Simulation summary

IrNi4B3 (I4/mcm) by r2SCAN -> total magnetic moment per atom 0.0 μ_B/atom
Mg45Tb13Si (R3m) by r2SCAN (remark: 4f moments left out) -> total magnetic moment per atom 0.0 μ_B/atom
Sc5Ge4 (Pnma) by r2SCAN -> total magnetic moment per atom 0.0 μ_B/atom
potassium lead chloride (KPb2Cl5) (P2_1/c) by r2SCAN -> total magnetic moment per atom 0.0 μ_B/atom
Co2La2Si2I (P-4m2) by r2SCAN -> total magnetic moment per atom 0.0 μ_B/atom
GaInIrNiAc (P4/nmm) by r2SCAN -> total magnetic moment per atom 0.0 μ_B/atom
ZrCeAs2 (R-3m) by r2SCAN (remark: the magnetic order is undecided) -> total magnetic moment per atom 0.2 μ_B/atom
rhombohedral lanthanum oxide fluoride by r2SCAN -> total magnetic moment per atom 0.0 μ_B/atom
MoO3 (Pna21) by r2SCAN+U -> total magnetic moment per atom 0.0 μ_B/atom
Hf2ScCaN4 (Imma) by r2SCAN -> total magnetic moment per atom 0.0 μ_B/atom
Ga2Be4Th5Ge2Si3 (Cmcm) by r2SCAN -> total magnetic moment per atom 0.0 μ_B/atom
Tc2CoRu (Pmmn) by r2SCAN (remark: the magnetic order is undecided) -> total magnetic moment per atom 0.0 μ_B/atom